{"compound": "MnAl₃PS₄", "space_group": "P3m1, trigonal", "method": "r2SCAN+rVV10", "magnetisation μ₀M with spins free to rotate [T]": 0.00, "net moment per magnetic atom from an unconstrained noncollinear calculation [μ_B]": 0.00}
{"compound": "Fe3(PO4)(OH)6·3H2O", "space_group": "R3m", "method": "r2SCAN+U+rVV10", "magnetisation μ₀M with spins free to rotate [T]": 0.00, "net moment per magnetic atom from an unconstrained noncollinear calculation [μ_B]": 0.00}
{"compound": "MnFe₂O₄", "space_group": "R3̄, rhombohedral", "method": "r2SCAN+U", "magnetisation μ₀M with spins free to rotate [T]": 0.28, "energy of the FM state above the lowest magnetic order (collinear or noncollinear) [meV per magnetic atom]": 279}
{"compound": "Ba₂Fe₆O₁₁", "space_group": "P321, trigonal", "method": "r2SCAN+U", "magnetisation μ₀M with spins free to rotate [T]": 0.00, "net moment per magnetic atom from an unconstrained noncollinear calculation [μ_B]": 0.00}
{"compound": "Fe₉(OH)₂₇·5H₂O", "space_group": "P1, triclinic", "method": "r2SCAN+U+rVV10", "magnetisation μ₀M with spins free to rotate [T]": 0.00, "net moment per magnetic atom from an unconstrained noncollinear calculation [μ_B]": 0.00}
{"compound": "hexagonal MnScO₃", "method": "r2SCAN+U", "magnetisation μ₀M with spins free to rotate [T]": 0.00, "net moment per magnetic atom from an unconstrained noncollinear calculation [μ_B]": 0.00}
{"compound": "CsFeO2", "space_group": "P21", "method": "r²SCAN", "magnetisation μ₀M with spins free to rotate [T]": 0.00, "energy of the FM state above the lowest magnetic order (collinear or noncollinear) [meV per magnetic atom]": 460}
{"compound": "Fe₂WO₆", "space_group": "R3m, rhombohedral", "method": "r2SCAN+U", "magnetisation μ₀M with spins free to rotate [T]": 0.00, "net moment per magnetic atom from an unconstrained noncollinear calculation [μ_B]": 0.00}
{"compound": "Bi₄Fe₂O₉", "space_group": "P1, triclinic", "method": "r2SCAN+rVV10", "magnetisation μ₀M with spins free to rotate [T]": 0.00, "energy of the FM state above the lowest magnetic order (collinear or noncollinear) [meV per magnetic atom]": 320}
{"compound": "MgNiFe2Mo2O8", "space_group": "C2/m", "method": "r2SCAN+U", "magnetisation μ₀M with spins free to rotate [T]": 0.32, "net moment per magnetic atom from an unconstrained noncollinear calculation [μ_B]": 0.86}
{"compound": "YMnO3", "space_group": "P63cm", "method": "r²SCAN", "magnetisation μ₀M with spins free to rotate [T]": 0.00, "net moment per magnetic atom from an unconstrained noncollinear calculation [μ_B]": 0.00}
{"compound": "FeScO₃", "space_group": "P6₃/mmc, hexagonal", "method": "r2SCAN+U", "magnetisation μ₀M with spins free to rotate [T]": 0.00, "net moment per magnetic atom from an unconstrained noncollinear calculation [μ_B]": 0.00}